When RuTiO$_{4}$ (space group Cmmm, No. 65) (+1.5% biaxial strain in the (100) plane) is calculated with PET-OMat-S (machine-learned potential), the strain energy E$_{s}$ is 8.497 meV/atom and the average of the two in-plane principal stresses (tension taken as positive) is 8.031 GPa. We ran HSEsol on GaIn$_{3}$N$_{4}$ (space group Pm, No. 6) (+1% uniaxial strain along [010]) and found that its calculated E$_{g}$ is 1.02 eV. We ran CHGNet 0.3.0 (machine-learned potential) on SrCaC2O6 (space group #26) (+2.25% (001) biaxial strain) and found that its strain energy E$_{s}$ is 3.131 meV/atom and its average of the two in-plane principal stresses (tension taken as positive) is 1.708 GPa. When Au$_{6}$Cs$_{4}$S$_{5}$ (space group P31m, No. 157) is calculated with PW91, the formation enthalpy is -0.72 eV per atom. We ran GFN1-xTB (tight binding) on SnSi$_{7}$ (space group R3, No. 146) and found that its lowest Γ-point phonon frequency excluding acoustic modes (imaginary reported as negative) is 65.13 cm⁻¹. When rock-salt gallium phosphide (space group Fm-3m, No. 225) is calculated with PET-OMat-S (machine-learned potential), the B$_{0}$ is 93 GPa. Measurements on GaP (cubic, F-43m) find a bulk modulus of 89 GPa. When Tl$_{2}$IBr (space group P4/mmm, No. 123) is calculated with DFT (PBEsol), the lowest Γ-point phonon frequency excluding acoustic modes (imaginary reported as negative) is 12.44 cm⁻¹. We ran r2SCAN+D3(BJ) on LaCuTi2O6 (space group P4/mmm) and found that its calculated E$_{g}$ is 1.25 eV. We ran PET-OMAD-S (machine-learned potential) on In4P2AsSb (space group Cm) and found that its Θ$_{D}$ (elastic) is 237.3 K. When Pb2ZrTiO6 (space group P4mm) (+0.8% biaxial strain in the (001) plane) is calculated with DFT (PBEsol), the strain energy E$_{s}$ is 0.974 meV/atom and the average of the two in-plane principal stresses (tension taken as positive) is 1.486 GPa. When WMo$_{3}$Se$_{8}$ (space group Pmm2, No. 25) (+1.5% biaxial strain in the (010) plane, other dimensions held) is calculated with GFN1-xTB (tight binding), the hole conductivity effective mass (directional harmonic mean) is 0.938 mₑ, the strain energy E$_{s}$ is 4.456 meV/atom and the average of the two in-plane principal stresses (tension taken as positive) is 2.358 GPa. When Al$_{4}$PSbAs$_{2}$ (space group I-4, No. 82) (+0.8% biaxial strain in the (110) plane) is calculated with r2SCAN meta-GGA, the electron effective mass is 0.29 mₑ.